Calculated properties

formula, system, theory, remark, result
otherwise H-covered diamond(111), "reaction H(g) + SiH2Cl* → SiH2* + HCl(g) (abstraction by a radical) at a surface C atom, a neighbouring C bears H, 0.88 nm² cell", rev-vdW-DF2//r²SCAN+rVV10, not checked against measurements, E_ads before reaction (negative = bound) -0.12 eV; reaction energy from separated reactants to separated products -0.17 eV; energy change from separated reactants to products still adsorbed on the surface -0.31 eV; desorption energy of the gas-phase product 0.14 eV
"Ge(110), with one H on each top Ge atom", "etch step (*Ge)(*GeH)2GeCl + HF(g) → (*Ge)(*GeH)GeClF + *GeH2 (HF breaking the Ge-Ge chain bond), 1.36 nm² cell", HSE06-D3(BJ)//r²SCAN+rVV10 with a ωB97M-V cluster correction, not checked against measurements, adsorption energy E_ads before reaction (negative = exothermic) -0.27 eV; E(product) − E(separated reactants) 0.96 eV